{"compound": "3C-silicon carbide", "space_group": "F-43m", "system": "Cu_Si, 3C polytype, charge -1, spin 1, about C3v symmetry, nucleus: Si with 4 C at 1.84 to 1.90 Å, 3.13 Å from the atom with the most spin, mean of 3 alike", "method": "PBEsol on HSE06 geometries", "remark": "the isotropic part lacks core polarization", "isotropic ²⁹Si hyperfine coupling a [MHz]": 6.36, "axial ²⁹Si hyperfine coupling b (A∥ = a + 2b) [MHz]": 0.14}